Within PBEsol, Sn₈Ge₄Pb₃Si (#156) is found to have a density of states within about 0.4 eV of the Fermi energy of 0.227 states/eV per atom and a mixing enthalpy with respect to P3m1 Sn₂GeSi and P3m1 Sn₂GePb of -4.833 meV atom⁻¹.